Calculated properties

r2SCAN run on a-InGaZnO4 (low density, 4.75 g/cc), Zn atom (bonded to 4 O; 3.25 Å from the defect) at an O vacancy holding one H (charge +1; as H on metal; the missing O was bonded to 2 In and 1 Ga; nearest metals Ga at 1.8 Å, In at 2.3 Å, In at 2.7 Å, Zn at 3.2 Å and In at 3.5 Å) (remark: not checked against measurements; a learned potential made the glass; without the cell's charged background, about 0.2 eV higher per unit of positive charge; with the core hole its sign may differ) finished: initial-state Zn 1s binding-energy shift (relative to its element's mean in the defect-free film) = -0.47 eV, initial-state Zn 1s binding-energy shift (relative to the same atom without the defect) = 0.09 eV